PBEsol predicts that NiAu8 (space group I4/mmm) has a mean atomic volume of 16.3 Å3/atom. HSE12 predicts that a slab model of the (100) surface of CaPd$_2$InGa (thickness ≈ 9 Å, indices referred to the ordered cell, Al substituted for the outermost Ga) has a near-Fermi-level density of states (DOS, window half-width ≈ 0.2 eV) of 0.383 states/eV per atom. HISS predicts that the (11$\bar{2}$0) facet of Be$_2$HgZnTe$_4$ (space group P3m1) (film thickness 4.2 Å) (remark: doubtful: it includes the strain energy of another functional's geometry) has a surface energy γ of 0.15 J/m^2. HSEsol gives MgMo2Si2 (space group P4/mbm) a near-Fermi-level density of states (DOS, window half-width ≈ 0.2 eV) of 0.062 states/eV per atom. HISS predicts that the (110) facet of Ga$_2$SiS (space group I$\bar{4}$2d) (film thickness 7.8 Å) (remark: doubtful: it includes the strain energy of another functional's geometry) has a surface energy γ of 0.79 J/m^2. HSE06 predicts that the (110) facet of MnCo$_3$B$_2$ (space group Fmm2) (film thickness 3.6 Å) (remark: doubtful) has a workfunction of 3.99 eV. r²SCAN+D3(BJ) gives a two-dimensional (2D) nanosheet of tellurium disulfide (TeS$_2$) (space group C2) (1 ML) an electron effective mass m* of 0.51 m_0. PBEsol predicts that a neutral Cd antisite on the Sn site ($\mathrm{Cd_{Sn}}$) in Cd$_2$SnGeAs$_4$ (space group I$\bar{4}$2m) (32-atom supercell) has a near-Fermi-level density of states (DOS, window half-width ≈ 0.4 eV) of 0.298 states/eV per atom. PBEsol gives a Hf-for-Ga substitution ($\mathrm{Hf_{Ga}}$) in alpha-silver gallium oxide (space group R$\bar{3}$m) (site fraction 1/7) an energy of substitution of -2.97 eV. MS0 gives the (100) surface of ScZr2Ni2 (space group P4/mbm) (3.6 Å film) (remark: doubtful: it includes the strain energy of another functional's geometry) a surface energy γ of 1.86 J/m^2. HSE06 gives Ba$_2$Ag (space group P31m) a near-Fermi-level density of states (DOS, window half-width ≈ 0.4 eV) of 0.980 states/eV per atom. r²SCAN+rVV10 gives a neutral missing Ni atom ($\mathrm{v_{Ni}}$) (site 2 of 3) in Ni$_6$Sb (space group P4/mmm) (28-atom supercell) a near-Fermi-level density of states (DOS, window half-width ≈ 0.4 eV) of 0.953 states/eV per atom, an electron spin polarization in an energy window around E$_F$ of -54.89 %, a total spin magnetic moment of the cell of 11.02 Bohr magnetons and a largest on-site spin moment of 0.907 Bohr magnetons.